Formula; Symmetry; Theory; Permittivity at 633 nm (ε1); Permittivity at 633 nm (ε2)
orthorhombic BaMgAl2Si; No. 44; r2SCAN meta-GGA; 6.7; 22
tetragonal Rh2AuZn3; No. 123; r2SCAN meta-GGA; -6.7; 19
hexagonal BaNi2In; No. 194; r2SCAN meta-GGA; -0.39; 12
cubic Ba3Ir4Sn4; No. 217; r2SCAN meta-GGA; 4.9; 17
SrScIn2; Pmma; r2SCAN meta-GGA; 0.03; 21
orthorhombic TaW2Si6; No. 21; r2SCAN meta-GGA; 24; 21
tetragonal Zr2VPdN; No. 123; r2SCAN meta-GGA; 5.3; 21
tetragonal Nb4Co4Si7; No. 139; r2SCAN meta-GGA; 4.0; 19
VCr2Ni9; P4/mmm; r2SCAN meta-GGA; -5.8; 40
Ni6AuZnN2; Fm-3m; r2SCAN meta-GGA; 1.2; 8.3
hexagonal LaMg3Zn3; No. 176; r2SCAN meta-GGA; -18; 25
SrLa2Ir9; R-3m; r2SCAN meta-GGA; -5.9; 32
tetragonal Ca2AgAu4Zn3; No. 115; r2SCAN meta-GGA; -15; 8.3
IrTeSe2; P1; r2SCAN meta-GGA; 16; 14
AgGa3Al; P63mc; r2SCAN meta-GGA; -54; 25
tetragonal Sc4In3Al; No. 123; r2SCAN meta-GGA; 3.4; 17
Ba7Sn3N2; Cmmm; r2SCAN meta-GGA; 6.0; 12
Sc2Hf2N3; C2/m; r2SCAN meta-GGA; 1.7; 17
K3Pd2H4; Cmcm; r2SCAN meta-GGA; 1.2; 1.2
monoclinic Sc6As2Te3S; No. 12; r2SCAN meta-GGA; 3.7; 9.4
monoclinic Sc2Hf3TaN6; No. 12; r2SCAN meta-GGA; -14; 3.4
orthorhombic ScMg2Pd3; No. 65; r2SCAN meta-GGA; -8.5; 9.3
In; Cmcm; r2SCAN meta-GGA; -41; 17
trigonal BiPtAlO6; No. 163; r2SCAN meta-GGA; 3.1; 3.5
orthorhombic Sc5BiSb4; No. 71; r²SCAN+rVV10; 8.2; 16
tetragonal Ta3W2Rh; No. 123; r2SCAN meta-GGA; -3.6; 34
orthorhombic AuZnGa4; No. 16; r2SCAN meta-GGA; -36; 31
trigonal Sc3HfAl8; No. 156; r2SCAN meta-GGA; 2.2; 30
BaRu2Sn2B; P4/mmm; r2SCAN meta-GGA; 3.2; 15
orthorhombic ZrBe; No. 63; r2SCAN meta-GGA; -2.0; 15
Li3CdGa; P21/m; r2SCAN meta-GGA; -3.9; 16
orthorhombic IrSn4; No. 68; r2SCAN meta-GGA; 5.2; 27